Simulation summary

Q: What does r2SCAN+rVV10 give for PtIrCl8 [C222]?
A: The formation enthalpy is -0.6 eV/atom.

Task: estimate the r2SCAN result for Pb2Sb2O7 [Fd-3m].
Answer: formation enthalpy -1.4 eV/atom

Task: estimate the r2SCAN result for sodium magnesium aluminum fluoride (Na2MgAlF7) [Imma].
Answer: formation enthalpy -3.6 eV/atom

Task: estimate the r2SCAN result for the La-Cu-Al compound LaCu4Al [Cmmm].
Answer: formation enthalpy -0.3 eV/atom

Q: What does r2SCAN+U give for VFeO4-II?
A: The formation enthalpy is -2.1 eV/atom.
Experiment gives VFeO4 (P-1) a formation enthalpy of -277.72 kcal/mol (298 K).

Q: What does r2SCAN give for zinc thorium nitride (ZnTh2N2) [I4/mmm]?
A: The formation enthalpy is -1.3 eV/atom.

Q: What does r2SCAN give for platinum germanide (Pt2Ge) [I4/mmm]?
A: The formation enthalpy is -0.4 eV/atom.

Task: estimate the r2SCAN+rVV10 result for MgRh3H4 [Pm-3m].
Answer: formation enthalpy -0.2 eV/atom

Q: What does r2SCAN give for neodymium ruthenium tin carbide (Nd2Ru2SnC) [Immm]?
A: The formation enthalpy is -0.5 eV/atom.

Q: What does PBE give for B19 PtV [Pmma]?
A: The formation enthalpy is -0.6 eV/atom.

Q: What does r2SCAN+rVV10 give for lutetium aluminum oxide (LuAlO3) [P6_3/mmc]?
A: The formation enthalpy is -3.6 eV/atom.

Q: What does r2SCAN give for the Ce-Pd-Bi compound CePdBi2 [P4/nmm]?
A: The formation enthalpy is -0.8 eV/atom.

Task: estimate the r2SCAN result for cadmium tantalum fluoride (CdTaF7) [Imma].
Answer: formation enthalpy -3.1 eV/atom

Q: What does r2SCAN give for molybdenum arsenide (Mo5As4) [I4/m]?
A: The formation enthalpy is -0.3 eV/atom.

Task: estimate the r2SCAN result for the Ba-La-Cu compound BaLaCu4 [P6/mmm].
Answer: formation enthalpy -0.1 eV/atom

Q: What does r2SCAN give for ThCuSi [P63/mmc]?
A: The formation enthalpy is -0.7 eV/atom.